Calculated properties

1. Cmcm ZrSi2(001) on Ia-3 Y2O3(110): r2SCAN+rVV10 (remark: this method failed a lab check: work of separation) W_sep 1.47 J/m2
2. BaZrO₃(100)/GaAs(100), coincidence cell 2: r2SCAN+rVV10 with HSE06 band edges Ev(BaZrO₃) - Ev(GaAs) -2.43 eV, Ec(BaZrO₃) - Ec(GaAs) 0.942 eV